Computed values

gaseous HfCpCl3, name: trichloro(cyclopentadienyl)hafnium by ωB97X-D3(BJ) => maximum Cl–Hf–Cp angle 114 °